Computed values

According to DFT-r2SCAN, CaCd2TeO6 (space group Pc) has a formation energy of -1.74 eV per atom.
At the PBEsol level, MoS2: monolayer MoS2 with 2 Ni and 1 Re added, and 1 Mo and 1 S removed, structure 5ef1a2 shows an energy from the start of -0.28 eV.
According to r²SCAN+rVV10, the Ba-Sr-Pd-Hg compound BaSrPdHg (space group #216) has a formation energy of -0.49 eV per atom.
At the HSE06 (33% exact exchange in cubic BN) defect energies in mass action level, cubic BN doped with beryllium to a concentration of 10^18.6 cm⁻³ and annealed at 700 °C after growth at 1700 °C, anion share 1 and a hydrogen pressure of 10^−0.5 bar (remark: hydrogen from H2 or its compound with the anion, whichever gives it the lower chemical potential) shows a log10 of the holes per cm³ of 17.30 and a supersaturation of -0.0495 eV.